Computed values

## W3MoO12 (space group Pmm2), +0.75% equibiaxial strain in (100)
DFT-PBEsol results
longest distance from O to its first shell of neighbours: 1.903 Å
strain normal to the (100) plane: -0.623 %

## SrPbHf2O6 (space group Amm2)
DFT-PBEsol results
longest distance from O to its first shell of neighbours: 2.131 Å